According to DFT-PBEsol, MoGeSi (#43) has a longitudinal speed of sound in a polycrystal of 6.503 km/s, a transverse speed of sound in a polycrystal of 3.596 km/s and an elastic Debye temperature of 494.4 K. At the DFT-PBEsol level, Ca$_2$SiSe$_2$S$_2$ (#9) shows a longitudinal speed of sound in a polycrystal of 4.452 km/s, a transverse speed of sound in a polycrystal of 2.469 km/s and an elastic Debye temperature of 285.3 K. According to DFT-PBEsol, Lu$_4$PdPt$_3$P$_4$ (#42) has a longitudinal speed of sound in a polycrystal of 4.145 km/s, a transverse speed of sound in a polycrystal of 2.020 km/s and an elastic Debye temperature of 259.3 K. According to PET-OMAD-S (machine-learned potential), B2 CoGa (#221) (pressurized to 9 GPa) has a longitudinal speed of sound in a polycrystal of 5.782 km/s, a transverse speed of sound in a polycrystal of 2.780 km/s and an elastic Debye temperature of 419.0 K. According to SevenNet-l3i5 (machine-learned potential), IrGaGe (#216) has a longitudinal speed of sound in a polycrystal of 3.847 km/s, a transverse speed of sound in a polycrystal of 0.897 km/s and an elastic Debye temperature of 117.5 K. At the DFT-PBEsol level, NiPd$_5$ (#65) shows a longitudinal speed of sound in a polycrystal of 4.987 km/s, a transverse speed of sound in a polycrystal of 2.366 km/s and an elastic Debye temperature of 329.1 K. According to PET-OMAD-S (machine-learned potential), Au$_4$In$_7$Sn (#215) has a longitudinal speed of sound in a polycrystal of 2.923 km/s, a transverse speed of sound in a polycrystal of 1.167 km/s and an elastic Debye temperature of 137.5 K. According to DFT-PBEsol, Mg2CdZnS4 (P-42m) has a longitudinal speed of sound in a polycrystal of 5.248 km/s, a transverse speed of sound in a polycrystal of 2.504 km/s and an elastic Debye temperature of 298.4 K. At the DFT-PBEsol level, Pt$_2$CuAl (#65) shows a longitudinal speed of sound in a polycrystal of 4.760 km/s, a transverse speed of sound in a polycrystal of 2.390 km/s and an elastic Debye temperature of 333.9 K. According to DFT-PBEsol, K$_2$InBiIBr$_5$ (#1) has a longitudinal speed of sound in a polycrystal of 2.317 km/s, a transverse speed of sound in a polycrystal of 1.073 km/s and an elastic Debye temperature of 106.2 K. At the MACE-MPA-0 (machine-learned potential) level, Al$_3$In$_2$NAs$_4$ (#44) shows a longitudinal speed of sound in a polycrystal of 4.841 km/s, a transverse speed of sound in a polycrystal of 2.461 km/s and an elastic Debye temperature of 291.3 K. According to DFT-r2SCAN, Ga$_4$P$_3$N (#8) has a longitudinal speed of sound in a polycrystal of 6.328 km/s, a transverse speed of sound in a polycrystal of 3.678 km/s and an elastic Debye temperature of 464.9 K. According to MACE-MPA-0 (machine-learned potential), ScLaZnIn (#216) has a longitudinal speed of sound in a polycrystal of 3.696 km/s, a transverse speed of sound in a polycrystal of 1.850 km/s and an elastic Debye temperature of 211.1 K. At the DFT-PBEsol level, ordered LiIn$_{0.5}$Al$_{0.5}$Se$_{0.5}$S$_{1.5}$ (#1) shows a longitudinal speed of sound in a polycrystal of 4.534 km/s, a transverse speed of sound in a polycrystal of 2.369 km/s and an elastic Debye temperature of 282.8 K. According to SevenNet-0 (machine-learned potential), Ti$_2$NbCu (#225) has a longitudinal speed of sound in a polycrystal of 4.715 km/s, a transverse speed of sound in a polycrystal of 1.225 km/s and an elastic Debye temperature of 165.5 K. According to DFT-PBEsol, ordered Sn$_{0.5}$Si$_{1.5}$GeN$_4$ (#6) has a longitudinal speed of sound in a polycrystal of 7.504 km/s, a transverse speed of sound in a polycrystal of 4.106 km/s and an elastic Debye temperature of 595.9 K. At the PET-OMAD-S (machine-learned potential) level, BaCu$_2$ (#227) shows a longitudinal speed of sound in a polycrystal of 2.741 km/s, a transverse speed of sound in a polycrystal of 0.943 km/s and an elastic Debye temperature of 117.7 K. According to PET-OMAD-S (machine-learned potential), half-Heusler TiRhSb has a longitudinal speed of sound in a polycrystal of 5.019 km/s, a transverse speed of sound in a polycrystal of 2.524 km/s and an elastic Debye temperature of 318.1 K. According to DFT-PBEsol, Ni$_2$AuCu (#123) has a longitudinal speed of sound in a polycrystal of 4.776 km/s, a transverse speed of sound in a polycrystal of 2.335 km/s and an elastic Debye temperature of 338.7 K. At the DFT-PBEsol level, ordered Ta$_{0.5}$Nb$_{0.5}$Au$_5$ (#12) shows a longitudinal speed of sound in a polycrystal of 3.547 km/s, a transverse speed of sound in a polycrystal of 1.380 km/s and an elastic Debye temperature of 180.7 K. At the PET-MAD-S 1.6 (machine-learned potential) level, MgYCuGa (#216) shows a longitudinal speed of sound in a polycrystal of 4.207 km/s, a transverse speed of sound in a polycrystal of 2.156 km/s and an elastic Debye temperature of 268.7 K. According to GAM, antiperovskite Mg$_3$NBi has a longitudinal speed of sound in a polycrystal of 4.771 km/s, a transverse speed of sound in a polycrystal of 2.875 km/s and an elastic Debye temperature of 360.7 K. At the DFT-PBEsol level, Sc6SnSiO2 (Fm-3m) shows a longitudinal speed of sound in a polycrystal of 6.167 km/s, a transverse speed of sound in a polycrystal of 3.115 km/s and an elastic Debye temperature of 410.4 K. According to GFN1-xTB (tight binding), InGa5As6 (P31m) has a longitudinal speed of sound in a polycrystal of 4.255 km/s, a transverse speed of sound in a polycrystal of 2.239 km/s and an elastic Debye temperature of 257.9 K. At the DFT-r2SCAN level, Ga$_4$As$_3$Bi (#215) shows a longitudinal speed of sound in a polycrystal of 4.347 km/s, a transverse speed of sound in a polycrystal of 2.537 km/s and an elastic Debye temperature of 287.0 K. According to DFT-r2SCAN, TiRuIrGa (#216) has a longitudinal speed of sound in a polycrystal of 5.925 km/s, a transverse speed of sound in a polycrystal of 3.313 km/s and an elastic Debye temperature of 455.0 K. At the DFT-PBEsol level, HfSc$_3$Ti$_4$P$_4$ (#107) shows a longitudinal speed of sound in a polycrystal of 6.814 km/s, a transverse speed of sound in a polycrystal of 3.936 km/s and an elastic Debye temperature of 516.9 K. According to DFT-PBEsol, ordered BiTa$_{0.5}$Nb$_{0.5}$O$_4$ (#5) has a longitudinal speed of sound in a polycrystal of 5.123 km/s, a transverse speed of sound in a polycrystal of 2.624 km/s and an elastic Debye temperature of 372.0 K. At the PET-OMat-S+D3(BJ) (machine-learned potential) level, Zr3GeO8 (P-43m) shows a longitudinal speed of sound in a polycrystal of 7.598 km/s, a transverse speed of sound in a polycrystal of 3.941 km/s and an elastic Debye temperature of 592.5 K. At the DFT-PBEsol level, TiMoP (#59) shows a longitudinal speed of sound in a polycrystal of 6.966 km/s, a transverse speed of sound in a polycrystal of 3.659 km/s and an elastic Debye temperature of 500.9 K. According to DFT-PBEsol, ordered CsLiCdTe$_{1.5}$Se$_{0.5}$ (#5) has a longitudinal speed of sound in a polycrystal of 2.701 km/s, a transverse speed of sound in a polycrystal of 1.548 km/s and an elastic Debye temperature of 162.3 K. According to DFT-PBEsol, ordered Hf$_{0.75}$Zr$_{0.25}$O$_2$ (#6) has a longitudinal speed of sound in a polycrystal of 6.063 km/s, a transverse speed of sound in a polycrystal of 3.121 km/s and an elastic Debye temperature of 485.8 K.